Calculated properties

ordered W0.75Mo0.25C [Cmm2]
functional: r2SCAN
E_form: -0.2 eV/atom

ZnFe6Ge [P4/mmm], -0.8% biaxial strain in the (001) plane
functional: OFR2
total magnetic moment per atom: 1.8 Bohr magnetons per atom

AlPS2Te2 [P1]
functional: PBEsol
remark: doubtful
directional harmonic mean hole mass ⟨1/mh*⟩⁻¹: 0.630 m_e

Hg3Se2Te [P3m1]
functional: PBEsol
elastic tensor component C44: 12.02 GPa
Poisson's ratio (Hill): 0.368
isotropic aggregate VP: 2.878 km s⁻¹
isotropic aggregate VS: 1.316 km s⁻¹
Debye temperature from elastic constants: 140.8 K

TaZrBa2O6 [Fm-3m]
functional: HSE06
atomic volume: 14 Å3/atom

B20 RuGe [P213], +0.5% uniaxial strain along [110]
functional: r2SCAN
wavenumber of the lowest-lying optical phonon at the Brillouin zone centre (negative if imaginary): 119.7 cm-1

VNbZr2N4 [P3m1]
functional: TPSS
atomic volume: 11 Å3/atom

In2Ga2AsSb3 [P-4m2]
functional: PET-OMAD-S (machine-learned potential)
elastic tensor component C44: 31.71 GPa
Poisson's ratio (Hill): 0.286
empirical-model Hv: 3.591 GPa
isotropic aggregate VP: 3.761 km s⁻¹
isotropic aggregate VS: 2.058 km s⁻¹
Debye temperature from elastic constants: 220.1 K